PBEsol run on MgAuZn in Pm finished: mean radius of the first coordination shell around the gold site = 2.848 angstrom
r2SCAN run on VAu in P2/m, #10 (remark: doubtful: the result may have an error that comes from the set-up or the analysis) finished: mean radius of the first coordination shell around the gold site = 2.841 angstrom